First-principles data

bare RuAl(110), surface Ru atom (bonded to 6 Al and 4 Ru, and to 2 C of the adsorbate; 0.2 Å above the adsorbate-free surface's top heavy atom; one of 2 alike) beside intact adsorbed pyridine, coverage 1.00 per nm²; r²SCAN ΔSCF on r²SCAN+rVV10 geometries (remark: its lab check passed, but had no case like this); ΔBE(Ru 3d5/2) vs. the substrate peak 0.26 eV; initial-state Ru 3d5/2 chemical shift referenced to the substrate signal 0.29 eV; screening component of the substrate-referenced ruthenium 3d5/2 binding-energy shift -0.03 eV
pristine ruthenium (0001) substrate, Ru atom (bonded to 7 C, and to 2 Ru of the surface) of intact adsorbed tricarbonyl(1,3-cyclohexadiene)ruthenium, at a coverage of 0.99/nm²; PBEsol ΔSCF on r²SCAN+rVV10 geometries (remark: not checked against measurements; at best metastable, as a reacted form is lower; less sure for a transition metal in a compound); core-level Ru 3d5/2 binding-energy shift (relative to Ru bonded to 7 C in gaseous Ru(chd)(CO)3, after adding the adsorbate-free surface's work function) -1.56 eV